Calculated properties

## Al2As3Ga4P3 [Pm, monoclinic], [100] axis strained by +3.6%, remaining dimensions unchanged
r2SCAN+D3(BJ) results
harmonic mean of the directional hole effective masses: 0.200 m_0